At the r2SCAN level, V_O with added H near the a-SiO2/a-InGaZnO4 interface (model 2) (5.7 Å from interface 2 on the amorphous SiO2 side) (remark: one site in one model; the passivant doesn't stay bonded at the defect; its depth differs with its charge; not checked against measurements) shows a passivation reaction energy referenced to H2 molecules, with the Fermi level at mid-gap of amorphous InGaZnO4 (negative = exothermic) of -0.94 eV. At the HSE06 level, a Zn vacancy with added 2 H near the interface of amorphous HfO2 on amorphous InGaZn4O7 (2.2 Å into the amorphous InGaZn4O7 from interface 1) (remark: one site in one model; the defect moves or rebonds away from this site; includes a wider rearrangement of the stack; the passivant doesn't stay bonded at the defect; not checked against measurements) shows a passivation reaction energy referenced to H2 molecules, with the Fermi level at mid-gap of amorphous InGaZn4O7 (negative = exothermic) of -4.73 eV. At the HSE06 level, Al_Ga with added H near the a-Al2O3/a-InGaZnO4 interface (0.4 Å from interface 1 on the amorphous InGaZnO4 side) (remark: one site in one model; not checked against measurements) shows a passivation reaction energy referenced to H2 molecules, with the Fermi level at mid-gap of amorphous InGaZnO4 (negative = exothermic) of -2.41 eV. At the r2SCAN level, Sn_In with added H near the a-Al2O3/a-In3GaZn2O8 interface (0.0 Å from interface 1 on the amorphous Al2O3 side) (remark: one site in one model; not checked against measurements) shows a passivation reaction energy referenced to H2 molecules, with the Fermi level at mid-gap of amorphous In3GaZn2O8 (negative = exothermic) of -1.40 eV. According to HSE06, near-interfacial V_O defect containing 2 added H atoms, a-Al2O3 on a-InGa3Zn2O8 (1.1 Å from interface 1 on the amorphous InGa3Zn2O8 side) (remark: one site in one model; a lower structure may be missing; the passivant doesn't stay bonded at the defect; includes a wider rearrangement of the stack; not checked against measurements) has a passivation reaction energy referenced to H2 molecules, with the Fermi level at mid-gap of amorphous InGa3Zn2O8 (negative = exothermic) of -2.51 eV. At the HSE06 level, Si_db + H (site back-bonded to three Si) near the interface of a SiO2 film on a Si(001) substrate (0.8 Å from interface 2 on the Si side) (remark: one site in one model; a lower structure may be missing; this method missed its lab check) shows a passivation reaction energy ΔE_r (products minus reactants, H2 molecules as the atom reservoir, E_F at mid-gap of Si) of -1.15 eV.